DFT results

With r2SCAN+SOC, we obtain for the (100) face of lanthanum copper rhodium germanide (LaCuRhGe2) in I-4m2 (8.4 Å film) an electronic DOS in a window of about ±0.2 eV centered on the Fermi energy of 0.565 states/eV per atom.

With DFT (r2SCAN), we obtain for the (010) surface of Ba2CoN2 in C2/m (5.6 Å film) an electronic DOS in a window of about ±0.2 eV centered on the Fermi energy of 0.203 states/eV per atom, a spin polarisation of the electronic states near the Fermi level of -18.25 % and a largest single-site spin moment (m_max) of 1.187 μ_B.

Calculations on indium hafnium selenide (In2HfSe3) in P21/m with hybrid DFT (HSE06) yield a computed energy gap of 0.62 eV.

With DFT (LDA), we obtain for the (100) surface of ZrTiZnGa in I-4m2 (6.2 Å film) a WF of 3.54 eV.

Calculations on NbCo3 intermetallic in Fmmm with PBEsol+DMFT yield a maximum long-time d-shell magnetic moment in the paramagnetic phase of 0.465 μ_B, a largest unscreened (instantaneous) d-shell local moment of 1.733 μ_B and a quasiparticle mass enhancement of 1.721.

With WC, we obtain for a neutral Si vacancy (next to 2 Si and 2 Te) in a sheet of Si2Te (24-atom cell) a computed energy gap between occupied and unoccupied states of 0.000 eV.

With optB88-vdW, we obtain for the neutral V_Ce defect in CeMo2CSi2 in P4/mmm (24-atom cell) an electronic DOS in a window of about ±0.4 eV centered on the Fermi energy of 0.703 states/eV per atom.

Calculations on the In_Al defect in titanium molybdenum aluminum carbide (Ti2MoAlC2) in P63mc (1 in 8) with DFT-PBEsol yield an electronic DOS in a window of about ±0.4 eV centered on the Fermi energy of 0.348 states/eV per atom.